Simulation summary

[rev-vdW-DF2] bare Mo(110), ordered monolayer of the sulfonic acid C4H10O3S (R-SO3H → RSO3* + ½ H2, R = butyl), 4.09 molecules per nm², 2 per cell (remark: this kind of calculation missed its lab check): z_max(molecules) − z_max(uncoated surface), excluding H atoms = 7.1 Å
[rev-vdW-DF2] pristine Cu(111), ordered monolayer of the phosphonic acid C12H27O3P (R-PO(OH)2 → RPO3* + H2, R = dodecyl), areal density 4.55 nm⁻², 1-molecule supercell (remark: this kind of calculation missed its lab check): z_max(molecules) − z_max(uncoated surface), excluding H atoms = 15.0 Å
[rev-vdW-DF2] clean Cu₂O(111), ordered monolayer of the thiol C12H10S (R-SH → RS* + H*, R = biphenyl-4-yl, H* on a surface anion), areal density 4.84 nm⁻², 3-molecule supercell (remark: this kind of calculation missed its lab check; a non-stoichiometric surface may be more stable; the molecules pull a cation off the surface, and may etch it): z_max(molecules) − z_max(uncoated surface), excluding H atoms = 9.8 Å
[rev-vdW-DF2] bare anatase TiO2(101), ordered monolayer of the thiol C18H38S (R-SH → RS* + H*, R = octadecyl, H* on a surface anion), 2.58 molecules per nm², 1 per cell (remark: this kind of calculation missed its lab check; protons moved, so the layer isn't quite the equation's product): z_max(molecules) − z_max(uncoated surface), excluding H atoms = 12.0 Å
[rev-vdW-DF2] bare monoclinic HfO2(-111), ordered monolayer of the thiol C11H24OS (R-SH → RS* + H*, R = 11-hydroxyundecyl, H* on a surface anion), 4.58 molecules per nm², 2 per cell (remark: this kind of calculation missed its lab check; protons moved, so the layer isn't quite the equation's product): z_max(molecules) − z_max(uncoated surface), excluding H atoms = 13.1 Å
[rev-vdW-DF2] pristine W(110), ordered monolayer of the carboxylic acid C13H26O2 (R-COOH → RCOO* + ½ H2, R = dodecyl), areal density 4.04 nm⁻², 2-molecule supercell (remark: this kind of calculation missed its lab check): z_max(molecules) − z_max(uncoated surface), excluding H atoms = 13.9 Å
[rev-vdW-DF2] bare Ag(111), ordered monolayer of the thiol C6H5F9S (R-SH → RS* + ½ H2, R = 1H,1H,2H,2H-perfluorohexyl), 2.78 molecules per nm², 1 per cell (remark: this kind of calculation missed its lab check; without the metal adatoms that real thiolates bind): z_max(molecules) − z_max(uncoated surface), excluding H atoms = 8.0 Å
[rev-vdW-DF2] pristine Co(0001), ordered monolayer of the alcohol C8H18O (R-OH → RO* + ½ H2, R = octyl), areal density 3.81 nm⁻², 1-molecule supercell (remark: this kind of calculation missed its lab check): z_max(molecules) − z_max(uncoated surface), excluding H atoms = 8.7 Å
[rev-vdW-DF2] bare monoclinic ZrO2(-111), ordered monolayer of the carboxylic acid C5H10O2 (R-COOH → RCOO* + H*, R = butyl, H* on a surface anion), 4.51 molecules per nm², 2 per cell (remark: this kind of calculation missed its lab check): z_max(molecules) − z_max(uncoated surface), excluding H atoms = 6.5 Å
[rev-vdW-DF2] clean α-Al₂O₃(0001) surface, ordered monolayer of the phosphonic acid C6H7O3P (R-PO(OH)2 → RPO3H* + H*, R = phenyl, H* on a surface anion), areal density 3.41 nm⁻², 2-molecule supercell (remark: this kind of calculation missed its lab check; protons moved, so the layer isn't quite the equation's product; includes a rearrangement of the surface): z_max(molecules) − z_max(uncoated surface), excluding H atoms = 7.2 Å
[rev-vdW-DF2] α-cristobalite SiO2(101) with 4.9 single silanols per nm², ordered monolayer of the silanetriol C11H26O4Si (O-H* + R-Si(OH)3 → O-Si(OH)2R* + H2O, R = 11-hydroxyundecyl), 2.45 molecules per nm², 1 per cell (remark: this kind of calculation missed its lab check; the silanes aren't cross-linked): z_max(molecules) − z_max(uncoated surface), excluding H atoms = 8.3 Å
[rev-vdW-DF2] H/Ge(100)-(2×1) (1 H on each dimer atom), ordered monolayer of the alkene C10H20 (Ge-H* + R-CH=CH2 → Ge-CH2CH2R*, R = octyl), areal density 3.13 nm⁻², 1-molecule supercell (remark: this kind of calculation missed its lab check): z_max(molecules) − z_max(uncoated surface), excluding H atoms = 7.8 Å
[rev-vdW-DF2] adsorbate-free monoclinic WO₃(001) surface, ordered monolayer of the phosphonic acid C18H39O3P (R-PO(OH)2 → RPO3H* + H*, R = octadecyl, H* on a surface anion), areal density 3.69 nm⁻², 2-molecule supercell (remark: this kind of calculation missed its lab check; protons moved, so the layer isn't quite the equation's product): z_max(molecules) − z_max(uncoated surface), excluding H atoms = 16.7 Å
[rev-vdW-DF2] clean TiN(100), ordered monolayer of the alkyne C10H18 (R-C≡CH → RCC* + ½ H2, R = octyl), areal density 3.74 nm⁻², 1-molecule supercell (remark: this kind of calculation missed its lab check): z_max(molecules) − z_max(uncoated surface), excluding H atoms = 9.8 Å
[rev-vdW-DF2] bare Au(111), ordered monolayer of the carboxylic acid C13H26O2 (R-COOH → RCOO* + ½ H2, R = dodecyl), 4.58 molecules per nm², 1 per cell (remark: this kind of calculation missed its lab check; without the herringbone reconstruction): z_max(molecules) − z_max(uncoated surface), excluding H atoms = 15.1 Å
[rev-vdW-DF2] bare wurtzite ZnO(10-10), ordered monolayer of the phosphonic acid C8H19O3P (R-PO(OH)2 → RPO3H* + H*, R = octyl, H* on a surface anion), areal density 2.98 nm⁻², 1-molecule supercell (remark: this kind of calculation missed its lab check): z_max(molecules) − z_max(uncoated surface), excluding H atoms = 9.0 Å